DFT results

Formula; Symmetry; System; Functional; E_vac − EF [eV]
Sc3P; Cmcm, no. 63; (010) slab; PBEsol; 3.68